Calculated properties

compound, symmetry, case, method, remark, energy relative to the ferromagnetic start [meV per Fe atom]
orthorhombic Fe3Pt2Pd intermetallic, "Imma, No. 74", treated as non-magnetic, BEEF-vdW, doubtful: it includes the strain energy of another functional's geometry, 884.2
monoclinic iron silicide Fe3Si4, "C2/m, No. 12", AFM stacking of FM (010) layers, DFT (LDA), doubtful: it includes the strain energy of another functional's geometry, 1.38